Computed values

At the DFT (PBEsol) level, YLuAl2O6 (R3, #146) shows an energy of formation of -3.23 eV per atom.